| compound | symmetry | system | functional | remark | conduction band minimum below the vacuum level [eV] |
|---|---|---|---|---|---|
| Cd₃Mg₂Se₂Te₃(100) | Imm2, #44 | 6.7 Å thick film | hybrid DFT (HSE06) | doubtful: the cells may differ in a second way, such as a distortion that only some of them made, so their differences needn't come from the stated change | 3.6 |
| Pt3TiTeSe7 | Cm | sheet, 1 layer | optB88-vdW | doubtful | 5.1 |
| ordered Si₀.₅Sn₀.₅(001) | Fmmm, #69 | 5.5 Å layer with hydrogen surface passivation | rev-vdW-DF2 | - | 4.1 |
| Ca3SnSe4 | - | (110) film, about 12 Å thick ({100} on the underlying cubic axes), with Zn for the outermost Ca | HISS | - | 5.0 |
| OsCsNO₃(010) | Pnma, #62 | 10.9 Å thick film | r2SCAN+D3(BJ)-ATM | - | 4.0 |
| ZnBaO₂(110) | Pna2₁, #33 | 9.6 Å thick film | optB88-vdW | - | 1.6 |
| BeBaPH(11-20) | P3m1, #156 | 9.9 Å thick film | HISS | - | 1.9 |
| CuBO₂(110) | I-42d, #122 | 12.2 Å thick film | DFT (PBEsol) | - | 3.8 |